Computed values

crystal & functional & remark & effective workfunction Φ$_{eff}$ [eV] \\
\hline
crystalline NiOs electrode on a-ZrO$_2$, with 2 interfacial O atoms per nm² & r2SCAN meta-GGA & a learned potential made the glass; this method failed its lab check & 4.719 \\
crystalline TiN on amorphous HfO2 & r2SCAN meta-GGA & a learned potential made the glass; this method failed its lab check & 3.718 \\
Ir electrode on a-HfSiO$_4$ & r2SCAN meta-GGA & a learned potential made the glass; this method failed a lab check: effective work function on HfO₂ & 5.174 \\
CoSn electrode on a-ZrO$_2$ & r2SCAN meta-GGA & a learned potential made the glass; this method failed a lab check: effective work function on HfO₂ & 4.301 \\
crystalline CrIr electrode on a-Al$_2$O$_3$ & r2SCAN meta-GGA & a learned potential made the glass; this method failed its lab check & 4.692 \\
largely disordered Al$_3$Ru electrode on a-Al$_2$O$_3$, with 7 interfacial O atoms per nm² & r2SCAN meta-GGA & a learned potential made the glass; this method failed its lab check & 3.565 \\
MnSi$_3$ electrode on a-HfO$_2$ & r2SCAN meta-GGA & a learned potential made the glass; this method failed a lab check: effective work function on HfO₂ & 3.854 \\
Y3Zr on amorphous Al2O3 & r2SCAN meta-GGA & a learned potential made the glass; this method failed a lab check: effective work function on HfO₂ & 3.389 \\
crystalline NbAlN$_2$ electrode on a-Al$_2$O$_3$ & r2SCAN meta-GGA & a learned potential made the glass; this method failed its lab check & 4.461 \\
crystalline WAlC2 on amorphous HfO2 with 2 O/nm² between them & r2SCAN meta-GGA & a learned potential made the glass; this method failed its lab check & 3.940 \\
largely disordered Y$_3$Mo electrode on a-ZrO$_2$, with 4.5 interfacial O atoms per nm² & r2SCAN meta-GGA & a learned potential made the glass; this method failed its lab check & 3.610 \\
crystalline AlW on amorphous Al2O3 with 2 O/nm² between them & r2SCAN meta-GGA & a learned potential made the glass; this method failed its lab check & 4.118 \\